The etch step (*Ge)2SiF2 + F2(g) → (*Ge)SiF3 + *GeF (F2 breaking the Si-Ge back bond; once the site has reacted with 1 F2; Ge in place of three of the site's Si neighbours) on Si(100)-(2×1) slab fully F-capped at the dimers, one F per dimer atom (cell area 1.18 nm²) was studied in rev-vdW-DF2//r2SCAN+rVV10 (remark: not checked against measurements; a ligand bridges two atoms, which the equation doesn't show), where its reaction energy (from the separated reactants to the product) equals -6.61 eV.

Within HSE06+D3(BJ)//r2SCAN+rVV10, a single Co adatom on bare α-quartz SiO2(0001), closed by siloxane bridges (remark: the same calculation in r2SCAN+rVV10 missed its lab check on metal adatoms) is found to have an adsorption energy from the free atom (negative if bound) of -0.193 eV.